With DFT (LDA), we obtain for 6.25 cat.% Si-doped tetragonal Hf$_{0.5}$Zr$_{0.5}$O$_{2}$ (P42/nmc) with 3.12% uncompensated O vacancies per O site (zero stress, one Hf$_{15}$Zr$_{15}$Si$_{2}$O$_{62}$ special quasirandom structure (SQS)) (remark: not checked against measurements) an average ion-clamped dielectric constant ε$_{∞}$ of 5.70.